Computed values

Ga5P2As2Sb in R3m by LDA → computed bandgap 0.00 eV
monoclinic Sb4SeS3I4 in Pm by LDA (remark: doubtful: it includes the strain energy of another functional's geometry) → enthalpy of mixing ΔH_mix from the Pnma end members SbSeI and SbSI 1.791 meV atom⁻¹
tetragonal AlBN2 in P-4m2, Si at the Al position, 1 in 8 by LAK (remark: doubtful: it includes the strain energy of another functional's geometry) → substitution energy 2.77 eV
cubic Ir7Sc4Si6 in Im-3m, neutral N interstitial, 34-atom cell, from the pure elements by TPSS (remark: doubtful: it includes the strain energy of another functional's geometry) → ΔE_f 0.85 eV